First-principles data

Compound & Space group & System & Theory & Remark & Result \\
\hline
Zn$_5$Ni$_2$La(010) & Immm & thickness t = 10.8 Å & mBEEF & - & DOS within ~0.2 eV of E$_F$ 0.495 states/eV per atom \\
thoreaulite (SnTa$_2$O$_6$) & - & Fe on the Sn site, 1 out of 4 & r2SCAN+rVV10 & - & substitutional energy 1.12 eV \\
Co3In2O8 & C2/m & - & PBEsol & - & E$_f$ -1.29 eV per atom \\
Cd$_5$SSe$_3$Te & R3m & - & PBEsol & without LO-TO splitting & highest optical phonon frequency at Γ 270 cm^-1 \\
Cu$_3$Co$_3$Ti$_2$ & Fmmm & - & EAM (force field) & doubtful: it relaxed to a cell whose proportions differ from the given one's by over 8% & average volume per atom 12.8 Å3/atom \\
PdGeBi(100) & C2/m & thickness t = 8.8 Å & r2SCAN & - & average nearest-neighbour interatomic distance 2.614 angstrom; extent of the slab's atomic coordinates along the surface normal 6.353 angstrom; minimum interatomic distance 2.506 angstrom \\
Mo$_3$Ta$_4$ & R3m & Nb on the Mo site (next to 1 Mo and 7 Ta), 1 out of 12 & PBEsol & - & substitutional energy 0.39 eV \\
Al$_5$Ag & P4/mmm & - & LDA & - & DOS within ~0.4 eV of E$_F$ 0.364 states/eV per atom \\
InZnScY & F$\bar{4}$3m & neutral Y-on-Zn antisite, 32-site supercell, all Δμ = 0 relative to the elemental phases & SG4 & doubtful: it includes the strain energy of another functional's geometry & formation energy E$_f$ 1.01 eV \\
kesterite ZnCu$_2$GeTe$_4$ & - & Pt on the Cu site (site 2 of 2), 1 out of 8 & PBEsol & - & substitutional energy 0.36 eV \\
Au2CuSn4 & C2/m & (001) surface, 17.6 Å film & PBEsol & - & work function 4.39 eV \\
In$_2$Ti$_4$Hf$_2$C & I4/mmm & - & LDA & doubtful: it includes the strain energy of another functional's geometry & E$_f$ -0.37 eV per atom \\